When the (102) surface of Ba7CaW8O32 (I-4) is calculated with r2SCAN, the surface energy is 0.53 J/m².
We ran r²SCAN+rVV10 on Cu2HgSnTeSe3(100) (Cm, no. 8) and found that its surface energy is 0.47 J/m².
When Ca3Bi2O(121) (Pbam, no. 55) is calculated with r2SCAN, the surface energy is 0.57 J/m².
When SrLaInO4(111) (Pnma, no. 62) is calculated with r2SCAN, the surface energy is 1.02 J/m².
When Sc4CN(101) (P2/m, no. 10) is calculated with r2SCAN, the surface energy is 1.31 J/m².
We ran r2SCAN on Hg8Cd3RuTe12(010) (P1, no. 1) and found that its surface energy is 0.20 J/m².
We ran r2SCAN on La3CuGeS7(10-10) (P6_3, no. 173) and found that its surface energy is 0.65 J/m².
When the (11-21) surface of Hf6C (P-31m) is calculated with LDA, the surface energy is 2.15 J/m².
We ran r2SCAN on Co5Ir2(31-1) (C2/m, no. 12) and found that its surface energy is 2.16 J/m².
We ran r2SCAN on CsTaWO6(103) (Imma, no. 74) (remark: perhaps lowered by a distortion) and found that its surface energy is 1.04 J/m².
We ran r²SCAN+rVV10 on ZnAs2(110) (P2_1/c, no. 14) and found that its surface energy is 0.58 J/m².
When CaZrP2(10-14) (R-3m, no. 166) is calculated with r2SCAN, the surface energy is 0.70 J/m².
We ran r²SCAN+rVV10 on the (221) surface of Ti3Pt (Pm-3n) and found that its surface energy is 2.54 J/m².
We ran r²SCAN+rVV10 on Sb2Se2S(100) (Pnma, no. 62) and found that its surface energy is 0.23 J/m².
We ran LDA on diamond-cubic Ge(110) and found that its surface energy is 1.22 J/m². Experimentally, Ge (Fd-3m) has a surface energy of 1.06 J/m² ({111} implied).
We ran r2SCAN on Sc2W3Si4(100) (Pnma, no. 62) and found that its surface energy is 2.22 J/m².